Within optB88-vdW//r2SCAN+rVV10, a full inhibitor layer of 3-hexyne (bound by hexyne + H* → C6H11*) on Si(100)-(2×1), with one H on each dimer atom (1.18 nm² cell, 3.4 molecules per nm²) (remark: r2SCAN+rVV10 missed its lab check on layers' densities and losses; this layer may not form) is found to have a total reaction energy of the layer divided by its number of molecules of -2.15 eV and an energy change on re-adsorption of the most loosely bound inhibitor molecule of -2.11 eV.
Within RPBE//r2SCAN+rVV10, a full inhibitor layer of methanethiol (bound by MeSH → CH3S* + ½ H2) on pristine TiN(100) (1.78 nm² slab cell, inhibitor loading 6.2 molecules/nm²) (remark: r2SCAN+rVV10 missed its lab check on layers' densities and losses; its electronic state is in doubt) is found to have a total reaction energy of the layer divided by its number of molecules of -0.23 eV and an energy change on re-adsorption of the most loosely bound inhibitor molecule of 0.69 eV.
Within rev-vdW-DF2//r2SCAN+rVV10, a full inhibitor layer of butyl(dimethylamino)dimethylsilane (bound by SiMe2(nBu)(NMe2) + H* → SiC6H15* + C2H7N) on amorphous Al2O3 with 7.2×10¹⁴ OH/cm² (1.11 nm² slab cell, inhibitor loading 2.7 molecules/nm²) (remark: r2SCAN+rVV10 missed its lab check on layers' densities and losses; one patch of a glass that a learned potential made; the slab has a lower form) is found to have a total reaction energy of the layer divided by its number of molecules of -1.08 eV and an energy change on re-adsorption of the most loosely bound inhibitor molecule of -1.05 eV.
A full inhibitor layer of 1-hexyne (bound by BuCCH + H* → C6H11*) on amorphous SiO2 with 4.1×10¹⁴ OH/cm² (1.45 nm² slab cell, inhibitor loading 3.4 molecules/nm²) was studied in rev-vdW-DF2//r2SCAN+rVV10 (remark: r2SCAN+rVV10 missed its lab check on layers' densities and losses; one patch of a glass that a learned potential made; the slab has a lower form; this layer may not form), where its total reaction energy of the layer divided by its number of molecules equals -1.60 eV and its energy change on re-adsorption of the most loosely bound inhibitor molecule equals -1.44 eV.
A full inhibitor layer of trimethoxy(propyl)silane (bound by Si(nPr)(OMe)3 + H* → SiC5H13O2* + CH4O) on amorphous Ta2O5 with 4.7 OH per nm² (1.27 nm² cell, 1.6 molecules per nm²) was studied in HSE06-D3(BJ)//r2SCAN+rVV10 (remark: r2SCAN+rVV10 missed its lab check on layers' densities and losses; one patch of a glass that a learned potential made; the slab has a lower form), where its total reaction energy of the layer divided by its number of molecules equals -1.36 eV and its energy change on re-adsorption of the most loosely bound inhibitor molecule equals -1.15 eV.
A full inhibitor layer of imidazole (bound by imidazole → C3H3N2* + ½ H2) on bare W(110) (1.48 nm² cell, 6.1 molecules per nm²) was studied in r2SCAN+rVV10 (remark: this method missed its lab check on layers' densities and losses), where its total reaction energy of the layer divided by its number of molecules equals -1.79 eV and its energy change on re-adsorption of the most loosely bound inhibitor molecule equals -1.47 eV.
A full inhibitor layer of 1,2,4-triazole (bound by triazole → C2H2N3* + ½ H2) on clean Cu(111) surface (1.48 nm² slab cell, inhibitor loading 5.4 molecules/nm²) was studied in RPBE//r2SCAN+rVV10 (remark: r2SCAN+rVV10 missed its lab check on layers' densities and losses), where its total reaction energy of the layer divided by its number of molecules equals 0.48 eV and its energy change on re-adsorption of the most loosely bound inhibitor molecule equals 1.81 eV.
A full inhibitor layer of trimethylamine (bound by NMe3 → C3H8N* + ½ H2) on clean Mo(110) surface (1.54 nm² slab cell, inhibitor loading 3.3 molecules/nm²) was studied in optB88-vdW//r2SCAN+rVV10 (remark: r2SCAN+rVV10 missed its lab check on layers' densities and losses; its electronic state is in doubt), where its total reaction energy of the layer divided by its number of molecules equals -0.91 eV and its energy change on re-adsorption of the most loosely bound inhibitor molecule equals -0.56 eV.
Within ωB97M-V//r2SCAN+rVV10, a full inhibitor layer of butylphosphonic acid (bound by BuPO3H2 + OH* → PC4H10O3* + H2O) on amorphous HfO2 with 6.7×10¹⁴ OH/cm² (1.19 nm² slab cell, inhibitor loading 3.3 molecules/nm²) (remark: r2SCAN+rVV10 missed its lab check on layers' densities and losses; one patch of a glass that a learned potential made; sensitive to the site; some protons have moved) is found to have a total reaction energy of the layer divided by its number of molecules of -1.88 eV and an energy change on re-adsorption of the most loosely bound inhibitor molecule of -1.49 eV.
Within optB88-vdW//r2SCAN+rVV10, a full inhibitor layer of benzaldehyde (bound by benzaldehyde → C7H5O* + ½ H2) on clean Ru(0001) surface (1.57 nm² slab cell, inhibitor loading 2.5 molecules/nm²) (remark: r2SCAN+rVV10 missed its lab check on layers' densities and losses) is found to have a total reaction energy of the layer divided by its number of molecules of -2.23 eV and an energy change on re-adsorption of the most loosely bound inhibitor molecule of -1.25 eV.
A full inhibitor layer of imidazole (bound by imidazole → C3H3N2* + H*, opening a bond of the surface) on a-Si3N4 with an areal density of 4.3 per nm² for NH2 and 4.3 per nm² for NH (1.16 nm² slab cell, inhibitor loading 1.7 molecules/nm²) was studied in rev-vdW-DF2//r2SCAN+rVV10 (remark: r2SCAN+rVV10 missed its lab check on layers' densities and losses; one more molecule would fit; one patch of a glass that a learned potential made; sensitive to the site; the slab has a lower form; this layer may not form), where its total reaction energy of the layer divided by its number of molecules equals -1.16 eV and its energy change on re-adsorption of the most loosely bound inhibitor molecule equals -1.16 eV.
Within HSE06-D3(BJ)//r2SCAN+rVV10, a full inhibitor layer of aniline (bound by aniline + OH* → C6H6N* + H2O) on w-CoO(0001) with a bridging OH density of 5.7 × 10¹⁴ cm⁻² (Co native oxide model) (1.40 nm² slab cell, inhibitor loading 3.6 molecules/nm²) (remark: r2SCAN+rVV10 missed its lab check on layers' densities and losses) is found to have a total reaction energy of the layer divided by its number of molecules of -0.03 eV.
A full inhibitor layer of butylphosphonic acid (bound by BuPO3H2 + OH* → PC4H10O3* + H2O) on amorphous MoO3 with 4.1 × 10¹⁴ OH/cm² (model of Mo native oxide) (1.46 nm² slab cell, inhibitor loading 3.4 molecules/nm²) was studied in HSE06-D3(BJ)//r2SCAN+rVV10 (remark: r2SCAN+rVV10 missed its lab check on layers' densities and losses; one patch of a glass that a learned potential made; sensitive to the site; some protons have moved), where its total reaction energy of the layer divided by its number of molecules equals -0.79 eV and its energy change on re-adsorption of the most loosely bound inhibitor molecule equals -0.61 eV.
A full inhibitor layer of butanethiol (bound by BuSH → C4H9S* + ½ H2) on clean Co(0001) surface (1.47 nm² slab cell, inhibitor loading 6.1 molecules/nm²) was studied in r2SCAN+rVV10 (remark: this method missed its lab check on layers' densities and losses), where its total reaction energy of the layer divided by its number of molecules equals -1.93 eV and its energy change on re-adsorption of the most loosely bound inhibitor molecule equals -2.07 eV.
Within HSE06-D3(BJ)//r2SCAN+rVV10, a full inhibitor layer of acetylacetone (enol) (bound by Hacac + OH* → C5H7O2* + H2O) on monoclinic ZrO2(-111), hydroxylated (4.5 bridging OH per nm²) (1.33 nm² slab cell, inhibitor loading 3.0 molecules/nm²) (remark: r2SCAN+rVV10 missed its lab check on layers' densities and losses) is found to have a total reaction energy of the layer divided by its number of molecules of -0.97 eV and an energy change on re-adsorption of the most loosely bound inhibitor molecule of -0.60 eV.
A full inhibitor layer of acetylacetone (enol) (bound by Hacac + OH* → C5H7O2* + H2O) on amorphous TiO2 with 4.1 OH per nm² (1.46 nm² cell, 2.0 molecules per nm²) was studied in ωB97M-V//r2SCAN+rVV10 (remark: r2SCAN+rVV10 missed its lab check on layers' densities and losses; one patch of a glass that a learned potential made; sensitive to the site), where its total reaction energy of the layer divided by its number of molecules equals -0.65 eV and its energy change on re-adsorption of the most loosely bound inhibitor molecule equals -0.17 eV.